{"formula": "Si2C3", "sg": "Imm2, orthorhombic", "case": "at 2 GPa", "xc": "GFN1-xTB (tight binding)", "theoretical band gap [eV]": 0.0}